* Zn2GaPN4 in I-4, Ga_i center: r²SCAN with HSE06 band edges unpaired electrons (charge +3) 0.00, unpaired electrons (charge +2) 1, unpaired electrons (charge +1) 0.00, unpaired electrons (charge 0) 1
* β-Ga2Se3 in Cc, Ce on Ga's site, site 4a at 0.03 0.25 0.5: r²SCAN with HSE06 band edges unpaired electrons (charge +1) 0.00, unpaired electrons (charge 0) 1
* ordered In0.5Al0.5Sb in R3m, v_Sb center, crystallographic site 3a located at 0, 0, 0.62: r²SCAN+rVV10 with HSE06 band edges (remark: further charges may be stable) unpaired electrons (charge +1) 0.00, unpaired electrons (charge 0) 1, unpaired electrons (charge -1) 0.00, unpaired electrons (charge -2) 1, unpaired electrons (charge -3) 0.00
* Ca8AsP3I4 in R-3m, v_I center, on the 9d position, fractional coordinates 0.5, 0, 0.5: r²SCAN+rVV10 with HSE06 band edges unpaired electrons (charge +1) 0.00, unpaired electrons (charge 0) 1